First-principles data

Crystal & Symmetry & System & Theory & Remark & Result \\
\hline
a free-standing (100) film of 12 cation layers cut from polar orthorhombic (Pca21) HfO2 & - & polar axis c, bare & one-shot HSE06 on r2SCAN+rVV10 orbitals and geometries & not checked against measurements & surface formation energy (mean of both faces) 1.5 J m⁻²; energy with respect to the bulk monoclinic (P21/c) phase 273.8 meV per cation; polymorph energy of the bulk from which the slab was cut, measured from the monoclinic (P21/c) bulk 71.9 meV per cation \\
isolated slab with 6 metal-atom layers built from bulk antipolar Pbca ZrO₂ in the (100) orientation & - & indexed on a 10.1 × 5.3 × 5.1 Å cell, with 2 × (O replaced by 2 F) on each face per 27 Å² cell & LDA on r2SCAN+rVV10 geometries & not checked against measurements & surface formation energy (mean of both faces, relative to the crystal and free HF and H2O at 0 K) -1.1 J m⁻²; E_form referenced to monoclinic P21/c bulk and free molecular HF and H₂O at 0 K -272.7 meV per cation; polymorph energy of the bulk from which the slab was cut, measured from the monoclinic (P21/c) bulk 26.4 meV per cation; total-energy change per oxygen atom of the bare film replaced by 2 F, with uptake of HF and release of H₂O (exothermic if negative) -2.525 eV; magnitude of the vacuum potential step across the slab 0.00 eV \\
a free-standing (100) film of 6 cation layers cut from monoclinic (P21/c) Hf0.5Zr0.5O2 & - & Hf and Zr in alternate planes, at -3% biaxial strain, bare & LDA on r2SCAN+rVV10 geometries & not checked against measurements & surface formation energy (mean of both faces, relative to the equally strained crystal) 2.0 J m⁻²; total energy referenced to the zero-strain bulk monoclinic phase (space group P21/c) 581.3 meV per cation; energy of the corresponding bulk at the same strain with respect to unstrained monoclinic (P21/c) bulk 36.7 meV per cation; magnitude of the vacuum potential step across the slab 0.00 eV \\
scandium monosilicide (100) & Cmcm & axes: 4.0 × 9.9 × 3.7 Å & rev-vdW-DF2 & not checked against measurements & surface formation energy 2.0 J m⁻² \\
PtSi & Pnma & (101) surface, outer planes as cut: Si/Si/Si/Si at depths of 0.0/0.7/1.5/2.2 Å, axes: 5.7 × 3.6 × 6.0 Å & optB88-vdW//rev-vdW-DF2 & not checked against measurements & surface formation energy (at mid-range chemical potentials) 2.0 J m⁻² \\
unsupported monoclinic θ-Al₂O₃(001) film (C2/m, 6 cation layers) & - & indexed on a 11.8 × 2.9 × 5.6 Å cell, 2×1 cell, with 3 H2O taken up on each face per 34 Å² cell & LDA on r2SCAN+rVV10 geometries & the same calculation in r2SCAN+rVV10 missed its lab check & surface formation energy (mean of both faces, relative to the crystal and free H2O at 0 K) -0.8 J m⁻²; ΔE per adsorbed H₂O with respect to the clean film (negative when adsorption is favored) -2.472 eV \\